DFT results

We ran HSE06 on MnTi2O5 in Cmcm and found that its max. abs. magnetic moment per Mn atom (within atomic spheres) is 4.09 μ_B. We ran HSE06 on copper platinum sulfide (Cu₃Pt₃S₈) in R-3m and found that its max. abs. magnetic moment per Cu atom (within atomic spheres) is 0.34 μ_B. We ran HSE06 on Na₂N₂F in R-3m and found that its max. abs. magnetic moment per N atom (within atomic spheres) is 0.14 μ_B. We ran HSE06 on SrNiTi(PO₄)₃ in R3 and found that its max. abs. magnetic moment per Ni atom (within atomic spheres) is 1.69 μ_B.